Simulation summary

According to PBEsol+DMFT, La2NaO6Ru [C2/m] (remark: not the ground state) has a maximum dynamically screened moment of a d shell in the paramagnetic state of 2.348 μ_B and a maximum instantaneous local moment of a d shell of 2.663 μ_B.
At the DD-r²SCANH level, Cd3LiO4Rb [Cm] (+0.5% uniaxial strain along [010]) shows a computed electronic band gap of 2.87 eV.
According to HSE06+D3, FHO [P212121] has a computed smallest direct gap of 6.444 eV.
According to DFT (PBEsol), Fe2Gd [Fd-3m] (remark: not the ground state) has a mass density of 9.892 g/cc, an avg. NN distance rNN of 2.663 angstrom, a cell parameter a of 7.122 angstrom and an average Gd-site bond length (16 nearest neighbors) of 2.985 angstrom. Measurements on Fe2Gd (Fd-3m) find a = 7.39 Å (MgCu2 type (C15), X-ray diffraction).
At the MGGAC level, Be3MgS3Se [P3m1] shows a conduction-band effective mass of 0.53 mₑ.
At the GFN1-xTB (tight binding) level, Pb4SnTe5 [I4/mmm] shows a lowest optical phonon frequency at Γ (imaginary shown as negative) of 21.59 1/cm.
According to DFT (r2SCAN), BaSeBr [Immm] has a ΔEf of -2.14 eV per atom.
At the HISS level, RuTa3 [Pm-3n] (remark: doubtful: it includes the strain energy of another functional's geometry) shows a total energy with respect to the P4/mmm structure of 89.37 meV atom⁻¹.
At the SOGGA level, Ba2YAsO6 [Fm-3m] (on the lattice of Ba2ScAsO6) shows a computed electronic band gap of 4.19 eV.
At the DFT (r2SCAN) level, SnHf3CGe3 [P3m1] (remark: without LO-TO splitting) shows a highest-frequency Γ mode without LO–TO splitting of 649 1/cm.
According to DFT (PBEsol), NiW3B4 [Cm] has a mean atomic volume of 9.9 Å3/atom.
According to hybrid DFT (HSE06), ordered CsCo2Se1.5S0.5 [Amm2] has a density of states within about 0.2 eV of the Fermi energy of 0.150 states/eV per atom, a degree of spin polarisation around EF of -100 % and a maximum spin magnetic moment on a single atom of 2.361 μ_B.